compound  space group  system  theory  remark  bulk modulus [GPa]  observed
lead titanium tin oxide Pb$_2$TiSnO$_6$  P4/mmm, #123  -  DFT-PBE  -  159  -
indium gallium antimonide InGaSb$_2$  R$\bar{3}$m, #166  -  PET-MAD-S 1.6 (machine-learned potential)  -  53  -
sodium indium iron oxide NaInFe$_4$O$_8$  F$\bar{4}$3m, #216  -  MACE-MPA-0 (machine-learned potential)  not the ground state  126  -
Ge1 O8 Sn1 Zr2  Cmm2, #35  -  DFT-PBEsol  -  207  -
Ca6BiSbN2  Fm-3m  -  DFT (LDA)  -  62  -
manganese bismuth arsenide Mn$_2$BiAs  P$\bar{6}$m2, #187  -  SevenNet-l3i5 (machine-learned potential)  -  64  -
Al2 As5 In4 Sb1  P1, #1  -  PET-OMat-S+D3(BJ) (machine-learned potential)  -  55  -
WMo3S8  P-6m2  -  rev-vdW-DF2  -  58  -
PbMgSSe  R3m  -  PET-OMat-S (machine-learned potential)  -  37  -
In4 P1 Sb3  P$\bar{4}$3m, #215  -  DFT-r2SCAN  -  48  -
Ti4CrN5  I4/m  -  SevenNet-l3i5 (machine-learned potential)  -  254  -
iridium vanadium oxide IrV$_3$O$_8$  C2/m, #12  -  MACE-MPA-0 (machine-learned potential)  -  211  -
InN (indium(III) nitride)  P$\bar{6}$m2, #187  -  GFN1-xTB (tight binding)  doubtful: the cell is unstable against strain in DFT  108  InN (wurtzite, P63mc): bulk modulus = 140 GPa (X-ray)
B2 NiAl  Pm-3m  -  EAM (force field)  -  162  bulk modulus = 166 GPa
Mn2 Se1 Te1  P$\bar{6}$m2, #187  -  PET-OMat-S (machine-learned potential)  -  31  -
CdGeN$_2$ (cadmium germanium nitride)  P3m1, #156  -  DFT-PBE  -  112  -
Fe-Pt-Pd-Ni compound FePtPdNi  Cmmm, #65  -  PET-OMat-S (machine-learned potential)  -  157  -
In2PSb  P3m1  -  PET-OMAD-S (machine-learned potential)  -  50  -
W-Ga-Al compound W$_6$GaAl  Pm$\bar{3}$, #200  -  MACE-MPA-0 (machine-learned potential)  -  289  -
barium calcium chloride Ba$_3$CaCl$_8$  Pm$\bar{3}$m, #221  -  DFT-PBE  -  31  -
hexagonal-diamond germanium  P6$_3$/mmc, #194  relaxed from the hexagonal diamond structure  DFT-PBE  -  59  Ge (Fd-3m): bulk modulus = 77.8 GPa
Cd1 Hg3 S3 Te1  P3m1, #156  -  DFT-PBEsol  -  53  -
W-Co-Cu-Al compound WCoCuAl  Pmm2, #25  -  EAM (force field)  doubtful: it relaxed to a cell whose proportions differ from the given one's by over 8%  157  -
TaW2Mo  F-43m  -  PET-OMat-S (machine-learned potential)  -  260  -